Simulation summary

Calculations on As2Ba3Sb (space group P-62m) with PET-OMAD-S+D3(BJ) (machine-learned potential) yield a V/N of 35.4 Å³ per atom. Calculations on RuV3 (space group Cmcm) with HSE yield an enthalpy of formation of -0.42 eV atom⁻¹. With GGA-PBEsol, we obtain for C3NbTa2W3 (space group P3m1) a resistivity ρ at 300 K of 11.7 μΩ-cm. With LDA, we obtain for Au4Nb3V (space group I4/mmm) a calculated bandgap energy of 0.00 eV. With HSE, we obtain for PdPtSe4 (space group P21/c) a calculated bandgap energy of 1.04 eV. With rev-vdW-DF2, we obtain for S2Te (space group R-3m) (+2.4% uniaxial strain parallel to [11-20]) a lowest optical phonon frequency at Γ (imaginary shown as negative) of 76.23 1/cm. With SOGGA, we obtain for HfZn (space group P4/nmm) (remark: without LO-TO splitting) a maximum zone-center phonon frequency (no LO-TO splitting) of 185 1/cm. Calculations on Ga2S3 (space group Imm2) with GGA-PBEsol yield a lowest optical phonon frequency at Γ (imaginary shown as negative) of 77.14 1/cm.